Calculated properties

amorphous In-Ga-Zn-O (In:Ga:Zn = 1:4:1), Ga atom (bonded to 4 O; 3.32 Å from the defect) at an O vacancy (charge 0; the missing O was bonded to 1 In, 1 Ga and 1 Zn; nearest metals Ga at 1.5 Å, In at 1.6 Å, Zn at 2.2 Å, Ga at 3.3 Å and Ga at 3.6 Å) by r2SCAN (remark: such values missed their lab check; a learned potential made the glass) → ⁷¹Ga C_Q 19.3 MHz, electric-field-gradient (EFG) asymmetry η 0.05
amorphous In-Ga-Zn-O (In:Ga:Zn = 3:2:1), O atom (bonded to 3 In and 1 Ga; 2.34 Å from the defect) at interstitial H (charge -1; as H on metal; nearest metals In at 1.8 Å, In at 1.9 Å, In at 2.7 Å, In at 3.0 Å and Zn at 3.2 Å) by HSE06 on r2SCAN geometries (remark: such values missed their lab check; a learned potential made the glass; usually not the lowest form at this charge) → ¹⁷O C_Q 2.74 MHz
amorphous In-Ga-Zn-O (In:Ga:Zn = 5:1:6), O vacancy with one H 2.7 Å away (charge 0; as H on metal; the missing O was bonded to 1 In and 3 Zn; the metals nearest to the vacant site are Zn at 1.9 Å, Zn at 2.0 Å, In at 2.2 Å, Zn at 2.2 Å and Zn at 3.1 Å) by HSE06 (remark: not checked against measurements; a learned potential made the glass; it may ionize in a larger cell) → energy above the average of the two neighbouring charge states (positive values indicate a form that is never stable) 1.02 eV
Cu (space group Fm-3m), substitutional Ru-Ti pair (both on Cu sites), 108-site supercell, pair separation 3.61 Å, lattice-site separation 3.57 Å, 4 common host neighbors by r2SCAN → minimum Ti-Cu distance 2.56 angstrom, off-center displacement of Ti 0.02 angstrom
threefold-coordinated C atom with one dangling bond and three Si neighbours, near the interface between SiO2 and the polar (0001) and (000-1) faces of 4H-SiC (model no. 4), 0.7 Å into the 4H-SiC from interface 2, the C face, (000-1), of 4H-SiC against SiO2, total charge 0, reaction: C• + H2 → C-H + H by r2SCAN + harmonic transition-state theory (remark: one path at one site in one model; only H's modes are counted; no tunnelling; the same calculation in HSE06 missed its lab check) → hydrogen/deuterium rate ratio of the forward reaction at 125 °C 4.3, hydrogen/deuterium rate ratio of the forward reaction at 400 °C 2.8, hydrogen/deuterium rate ratio of the back reaction at 125 °C 2.7, hydrogen/deuterium rate ratio of the back reaction at 400 °C 2.0
α-cristobalite SiO2(101) surface with 4.9 single silanol groups per nm², band of the antisymmetric deformation of CH3 bonded to Si (6 modes per cell) at the reacting site before the step O-SiMe3* + ZrCp(NMe2)3 → O-Zr(C5H5)(NMe2)2* + SiMe3(NMe2) (earlier: SiMe3(NMe2) binds at O-H and loses NMe2 as HNMe2), simulation cell of 1.6 nm² by rev-vdW-DF2 (remark: such values missed their lab check in r2SCAN+rVV10) → intensity-weighted band centre (harmonic) 1414 1/cm
gaseous GeMe3(NiPr2), name: (diisopropylamino)trimethylgermane by binary-encounter-Bethe (BEB) theory on G0W0 levels//ωB97X-D3(BJ) (remark: this method missed its lab check) → maximum total EI cross section 34.0 Å²
Mo(110) with no preadsorbed species, band of the W-F stretch of F bonded to W (one mode per cell) at the reacting site before the step WF4* → WF3* + F* (earlier: WF6 dissociates at its bond to F, then the fragment gives F to the face), simulation cell of 1.1 nm² by rev-vdW-DF2 → average bond length for the stretching mode 1.871 angstrom
monoclinic HfO2 (space group P2_1/c), vacancy–Lu complex (V_O–Lu_Hf), charge 0, spin 1/2, on the O site with 3 Hf at a mean 2.08 Å, about C1 symmetry, nucleus: Hf with 7 O at 2.04 to 2.25 Å, 3.38 Å from the atom with the most spin by r2SCAN on HSE06 geometries → spin density integrated over the atom's Voronoi cell 0.006 electrons
beta-Si3N4, Ba dopant on a Si site (Ba_Si) by DD-RSH-CAM (remark: a further charge may be stable) → most positive stable charge 1 e, minimum stable charge state -2 e
Mn_Al at the Σ5(210)[001] STGB in NiAl (CsCl structure), solute coverage 5.45 atoms/nm² by PBEsol → m_Mn, magnetic moment of the Mn solute 3.38 μ_B
rutile GeO2, Tc dopant on a Ge site (Tc_Ge), charge 0, spin 3/2, about D2h symmetry, nucleus: Ge with 6 O at 1.88 to 1.90 Å, 3.45 Å from the atom with the most spin, mean of 4 alike by DD-PBE0 on HSE06 geometries → ⁷³Ge quadrupolar coupling constant 15.8 MHz, spin density integrated over the atom's Voronoi cell 0.004 electrons
amorphous In-Ga-Zn oxide (In:Ga:Zn = 1:2:1), O atom (bonded to 1 Ga and 2 Zn; 3.50 Å from the defect) at interstitial H (charge -1; as a hydroxyl; nearest metals In at 2.6 Å, In at 2.6 Å, Ga at 2.7 Å, Ga at 2.8 Å and Ga at 3.0 Å) by r2SCAN (remark: not checked against measurements; a learned potential made the glass; metals trap two of the electrons, and in HSE06 such forms are almost never as stable as charge +1; includes a lasting rearrangement of the glass; without the cell's charged background, about 0.2 eV higher per unit of positive charge; with the core hole its sign may differ) → initial-state ΔBE(O 1s) vs. the O mean in the defect-free film -0.13 eV, O 1s binding energy shift in the initial-state approximation, relative to the same atom without the defect 0.10 eV
cubic Y2O3 (space group Ia-3), N–Al complex (N_O–Al_Y), charge 0, spin 1/2, on the Y site with 6 O at a mean 2.28 Å, about C1 symmetry, nucleus: O with 3 Y at 2.17 to 2.20 Å, 2.83 Å from the atom with the most spin by HSE06 → ¹⁷O principal hyperfine coupling constant (smallest in magnitude) -4.78 MHz, intermediate-magnitude principal value of the ¹⁷O hyperfine tensor -4.96 MHz, largest-magnitude principal value of the ¹⁷O hyperfine tensor -28.1 MHz, core contribution to the ¹⁷O Fermi contact term 6.42 MHz
gaseous AlMe2(tBu), name: (tert-butyl)dimethylaluminium by binary-encounter-Bethe (BEB) theory on G0W0 levels//ωB97X-D3(BJ) (remark: not checked against measurements) → electron energy at the peak of the ionisation cross section 68 eV
amorphous InGaZnO4 (cooled at 270 K/ps), O atom (neighbours Zn at 1.93 Å (which has 3 O), Zn at 2.02 Å (4 O), In at 2.10 Å (5 O), In at 2.25 Å (6 O); 2.25 Å from the defect) at an O vacancy (charge +2; the missing O was bonded to 1 In and 3 Zn; nearest metals Zn at 1.9 Å, Zn at 2.1 Å, In at 2.6 Å, Zn at 2.9 Å and Ga at 3.3 Å) by r2SCAN with half a core hole (remark: such values missed their lab check; a learned potential made the glass; includes a lasting rearrangement of the glass) → O K-edge XAS onset shift vs. the same atom in the defect-free structure 0.38 eV, shift of the intensity-weighted mean energy of the O K-edge absorption vs. the same atom with the defect absent 0.33 eV
wurtzite AlN (space group P63mc), W on Al's site, charge -1, spin 2, about Cs symmetry, nucleus: Al with 4 N at 1.85 to 1.90 Å, 3.17 Å from the atom with the most spin, mean of 2 alike by HSE06 (remark: sensitive to the k-mesh; the sign means little, as η is near 1) → e²qQ/h of ²⁷Al 3.29 MHz, EFG asymmetry (Vxx − Vyy)/Vzz 0.98
atomic H adsorbed on Al/Sc-terminated Al3Sc(111) precovered with 10.3 H per nm², 2.03 nm² cell by rev-vdW-DF2 → nearest surface Al distance from adsorbate H 1.72 angstrom, nearest surface Sc distance from adsorbate H 2.08 angstrom
a Si vacancy near the interface of Si3N4 on Si(111), 4.6 Å into the Si from interface 1, at a site bonded to 4 Si by HSE06 (remark: one site in one model) → total spin magnetisation in charge state -2 0.00 μ_B, shortest Si–Si internuclear distance across the vacancy with defect charge q = -2 2.69 angstrom
nickel silicide NiSi (space group Pnma), Bi dopant on a Si site (Bi_Si), rich limits from the elemental reference phases or the onset of spontaneous vacancy formation, neglecting secondary compound phases by optB86b-vdW on r2SCAN geometries (remark: not checked against measurements) → solution energy of Bi under Ni-rich conditions, relative to bulk Bi 1.74 eV, solution energy of Bi under Si-rich conditions, relative to bulk Bi 2.72 eV
the aqueous oxidation of the Ge-Ge bond of GeH(GeH3)2-GeH3 (a cluster model of germanium) by H2O2 with HCl, 3 further explicit waters, etchant at 1 mol/L, its parts already together, one-step oxidation by ωB97M-V/SMD//B3LYP-D4 (remark: this method missed its lab check; the change with temperature is unreliable; probably too high, as this functional overestimates saddles with a long O-O bond; ωB97M-V's barriers for Ge and SiGe are far above those from measured etch rates) → Gibbs energy of activation at 80 °C taken as the largest increase from the reactants or any preceding minimum 160.4 kJ/mol, log10(k_Eyring/s⁻¹) per bond at 80 °C with 1 mol/L pre-associated etchant -10.9
tantalum nitride Ta3N5 (space group Cmcm), Be dopant on a Ta site (Be_Ta), 8f Wyckoff site, 6 N neighbours, mean distance 2.09 Å by r2SCAN with HSE06 band edges (remark: a charge may not be stable) → (+1/-3) thermodynamic transition level above the valence band edge 1.20 eV, (+1/-3) thermodynamic transition level below the conduction band edge 1.07 eV
wurtzite CdS, Pd interstitial (Pd_i) by r2SCAN+rVV10 with HSE06 band edges (remark: a lower state may be missing; less sure for a partly filled d or f shell) → (+1/0) thermodynamic transition level above the valence band edge 0.82 eV, (+1/0) thermodynamic transition level below the conduction band edge 1.41 eV
first intermediate in the aqueous cleavage of the Si-Si bond of SiF3-Si(SiH3)2GeH3 (a cluster model of SiGe) by F⁻, 3 further explicit waters, etchant at 1 mol/L, associative path; at this point: adduct by ωB97M-V/SMD//B3LYP-D4 → Wiberg bond index of the Si–Si bond to the leaving group 0.86, IAO charge on the central Si atom 1.73 e, net atomic charge of the leaving Si from IAO population analysis -0.24 e
Ir-Al compound IrAl (space group Pm-3m), suspended 2.44 nm diameter [100]-oriented nanowire, periodic Al52Ir52 cell of 104 atoms, current parallel to the wire, at 300 K by PBEsol on rescaled r2SCAN geometries (remark: not checked against measurements) → G_ball 30.6 G₀, area-normalized ballistic conductance 0.509 ×10¹⁵ S/m², conductance per unit cross section relative to bulk in the ballistic limit 1.49, relative conductivity σ/σ_bulk (constant-τ approximation, same τ for both) 1.14
Cu/Nb(110), single adatom at a close-packed step by transition-state theory on PBEsol (remark: the same calculation in r2SCAN+rVV10 missed its lab check on barriers) → single-path rate of terrace migration by hopping at 25 °C 1.2e+07 s⁻¹, single-path rate of terrace migration by hopping at 100 °C 1.2e+08 s⁻¹, single-path rate of terrace migration by hopping at 250 °C 1.7e+09 s⁻¹, single-path rate of terrace migration by hopping at 400 °C 7.5e+09 s⁻¹
Si0.5Ge0.5(100)-(2×1) with the dangling bond of every dimer atom saturated by one Cl, F atom (bonded to Ge of the surface) of reacted NF3 (split into FN (on Ge and Si), F (on Si) and F (on Ge)), coverage = 0.82/nm2 by r2SCAN ΔSCF on r2SCAN+rVV10 geometries (remark: not checked against measurements; one random arrangement of the alloy; other products may be lower) → F 1s binding energy minus that of F bonded to N in gaseous NF3 -4.80 eV, initial-state contribution to the fluorine 1s chemical shift from fluorine bonded to nitrogen in NF3 vapour -2.11 eV, F 1s BE shift due to final-state effects, referenced to F bound to N in NF3 vapor -2.69 eV
dissociation of SiClN(C(CH3)(NCH3))(CH3)* into SiN(C(CH3)(NCH3))(CH3)* and Cl* on Co/Si-terminated CoSi2(110) by optB88-vdW//rev-vdW-DF2 (remark: the same calculation in rev-vdW-DF2 missed its lab check; the saddle is mainly another motion than the bond's breaking) → intrinsic activation energy of the surface step, from the adsorbed reactant 0.93 eV
one excess Nb atom in hydrogenated a-SiCN at 39 at.% H, net charge +1, Fermi energy at midgap, cell average over ground-state sites by r2SCAN (remark: not checked against measurements; the glass is a bond-switching model) → solution energy with respect to elemental bulk Nb 2.61 eV, solution energy relative to a free niobium atom -3.81 eV
CO adsorbed on H-terminated Ge(110), with one H on each top Ge atom, molecular adsorbate, areal density 0.74 nm⁻² by r2SCAN+rVV10 → net Bader charge of the adsorbate -0.01 e, adsorption-induced vacuum level shift -0.01 eV
alpha-Al2O3 (space group R-3c), Hf–C complex (Hf_Al–C_O), charge 0, spin 1/2, about C1 symmetry, nucleus: Hf with 5 O at 1.99 to 2.15 Å and 1 C at 2.05 Å, part of the defect, 2.05 Å from the atom with the most spin by PBEsol on HSE06 geometries (remark: the isotropic part lacks core polarization) → ¹⁷⁷Hf isotropic hyperfine parameter a_iso 207 MHz, ¹⁷⁷Hf anisotropic hyperfine parameter b (A∥ = a + 2b) 21.3 MHz
wurtzite GaN, Mn–In complex (Mn_Ga–In_Ga), charge +1, spin 3/2, about C1 symmetry, nucleus: Mn with 4 N at 1.86 to 1.93 Å, part of the defect and with the most spin by r2SCAN on HSE06 geometries → spin density integrated over the atom's Voronoi cell 2.892 electrons